Simulation summary

silicon carbide (SiC) in P6_3mc, lead occupying the silicon site at a triple Shockley fault with (5,3) stacking on the (0001) plane, 4H polytype, Zhdanov numbers counted towards the Si face, charge 0, relative to its hexagonal site in the bulk by HSE06 on r2SCAN geometries (VASP) (remark: not checked against measurements) → segregation energy E_seg (negative if favorable) in locally cubic stacking, 0.9 Å from the fault center on the anion-face side 0.048 eV, E_seg (hexagonal stacking, 1.6 Å from the fault midplane toward the cation face) -0.005 eV
co-substituted orthorhombic HfO2 (space group Pbcn, No. 60) with cation-site occupancies of 3.12% La and 3.12% Sc and 1.56% of the O sublattice unoccupied to balance the charge, stress-free, one quasi-random Hf30LaScO63 cell by r2SCAN+rVV10 → La effective coordination number 5.5, average bond length lav of La 2.374 angstrom, Hf effective coordination number 5.8, average bond length lav of Hf 2.078 angstrom, Sc effective coordination number 5.8, average bond length lav of Sc 2.123 angstrom